| crystal | symmetry | case | method | mean outward NN displacement Δr around the defect [Å] | largest atomic shift in the host crystal [Å] |
|---|---|---|---|---|---|
| IrCuAl4 | I422 | neutral Cu-on-Ir antisite, 24-atom cell | DFT (r2SCAN) | -0.012 | 0.092 |